DFT results

crystal, system, functional, remark, result
missing O atom near the interface of amorphous SiO2 with amorphous InGaZnO4, "layer: amorphous InGaZnO4, distance from interface 1: 2.2 Å, bonded atoms: 1 Ga + 1 In + 1 Zn", DFT-r2SCAN, one site in one model; shallow levels aren't counted; a lower structure may be missing, charge state stable throughout the band gap of amorphous InGaZnO4 2 e
elementary step CH3N(CH2)NH2* + * → CH3N(CH)NH2* + H* on Ni(111), -, RPBE//rev-vdW-DF2, not checked against measurements, "reaction energy relative to isolated adsorbed species, without coadsorbate interactions -0.24 eV"